Computed values

Task: estimate the rev-vdW-DF2 result for Ni(CO)2/Ni(111) (remark: this method missed its lab check).
Answer: formation energy (against Ni(s), CH4(g), H2O(g) and H2(g)) 2.58 eV

Task: estimate the LAK on r2SCAN geometries result for an O atom (bonded to 2 Ga and 1 Zn at 1.84 to 2.02 Å) in non-crystalline In–Ga–Zn oxide with [In]:[Ga]:[Zn] = 3:1:2 (defect-free, quenched sample 6) (remark: such values missed their lab check; a learned potential made the glass).
Answer: quadrupole coupling C_Q of ¹⁷O -2.88 MHz

Q: What does r2SCAN+rVV10 give for a free-standing Hf0.5Zr0.5O2 slab (parent phase: tetragonal P42/nmc, orientation: (110), cation layers: 8) (indexed on a 3.6 × 3.6 × 5.2 Å cell, Hf and Zr in alternate planes, with 2 × (O replaced by 2 F) on each face per 26 Å² cell) (remark: not checked against measurements; it may have no barrier to the lower form; only metastable)?
A: The effective coordination number in cation layer 1 (counted from the face with the higher vacuum level) is 6.9, the effective coordination number in cation layer 2 (counted from the face with the higher vacuum level) is 6.8, the effective coordination number in cation layer 3 (counted from the face with the higher vacuum level) is 6.7, the effective coordination number in cation layer 4 (counted from the face with the higher vacuum level) is 6.6, the effective coordination number in cation layer 5 (counted from the face with the higher vacuum level) is 6.7 and the effective coordination number in cation layer 6 (counted from the face with the higher vacuum level) is 6.7.

Task: estimate the HSE06 on r2SCAN geometries result for an O atom (bonded to 2 In and 2 Zn; 2.67 Å from the defect) at an O vacancy holding two H (charge +2; as one H on metal and a hydroxyl; the missing O was bonded to 2 In, 1 Ga and 1 Zn; nearest metals Ga at 1.7 Å, Zn at 2.0 Å, In at 2.6 Å, In at 2.9 Å and Ga at 3.1 Å) in InGaZnO4 in a low-density amorphous state at 5.53 g/cm³ (remark: such values missed their lab check; a learned potential made the glass).
Answer: quadrupole coupling C_Q of ¹⁷O -1.91 MHz